First-principles data

Compound & Space group & System & Functional & Remark & Energy of formation [eV] \\
\hline
ScGaAlInO6 & R3 & neutral Al-on-Sc antisite, 40-atom cell, from the pure elements & r2SCAN+rVV10 & - & 1.81 \\
trigonal In$_2$Ga$_4$As$_5$Sb & #156 & neutral v$_\text{As}$ (site 1 of 5), 36-atom cell, μ$_i$ = μ$_i$(pure element) & SevenNet-l3i5+D3(BJ) (machine-learned potential) & - & 2.72 \\
hexagonal ZrNb$_3$B$_8$ & #191 & neutral v$_\text{B}$ (site 1 of 2), 24-atom cell, μ$_i$ = μ$_i$(pure element) & DFT-r2SCAN & - & 0.90 \\
monoclinic HfPtS$_2$Se$_2$ & #6 & neutral Pt$_\text{Hf}$, 24-atom cell, μ$_i$ = μ$_i$(pure element) & PET-OMAD-S (machine-learned potential) & doubtful: it includes the strain energy of another functional's geometry & 3.03 \\
orthorhombic HfTiSi$_2$ & #26 & neutral v$_\text{Ti}$ (site 1 of 2), 32-atom cell, μ$_i$ = μ$_i$(pure element) & PET-MAD-S 1.6 (machine-learned potential) & - & 3.17 \\
orthorhombic InGa$_3$AlSb$_5$ & #44 & neutral v$_\text{Ga}$ (site 1 of 3), 30-atom cell, μ$_i$ = μ$_i$(pure element) & PET-MAD-S 1.6 (machine-learned potential) & - & 2.53 \\
hexagonal LaCeCl$_6$ & #174 & neutral La$_\text{i}$, 24-atom cell, μ$_i$ = μ$_i$(pure element) & PET-OMat-S (machine-learned potential) & - & 0.51 \\
SnSiO4 & Cmmm & neutral Sn-on-Si antisite, under +1% of biaxial strain in the (001) plane ({001} on the underlying tetragonal axes), 24-atom cell, from the pure elements & RPBE & doubtful: it includes the strain energy of another functional's geometry & 4.33 \\
Mg4ZnO5 & R-3m & neutral Mg vacancy (site 2 of 2), 40-atom cell, from the pure elements & DFT-PBE & - & 7.56 \\
trigonal Cu$_2$CdSnO$_4$ & #149 & neutral v$_\text{Cu}$, 24-atom cell, μ$_i$ = μ$_i$(pure element) & DFT-PBE & doubtful: it includes the strain energy of another functional's geometry & 0.95 \\
orthorhombic HfTi$_3$Si$_8$ & #38 & neutral v$_\text{Ti}$ (site 2 of 2), 36-atom cell, μ$_i$ = μ$_i$(pure element) & DFT-r2SCAN & - & 3.09 \\
Mn5Fe3 & I4/mmm & neutral Mn vacancy (next to 4 Fe and 8 Mn), 32-atom cell, Mn-rich & DFT-PBEsol & doubtful & 2.59 \\